DFT results

Task: estimate the HSEsol+SOC result for orthorhombic AuAgK2S2 (Ama2, #40) (remark: doubtful: it includes the strain energy of another functional's geometry).
Answer: configurational energy relative to the ordered P-6m2 structure containing 0% unlike pairs 1.180 meV per atom

Task: estimate the PBEsol result for orthorhombic AuAgCs2S2 (Pmma, #51).
Answer: configurational energy relative to the ordered P-6m2 structure containing 0% unlike pairs 4.320 meV per atom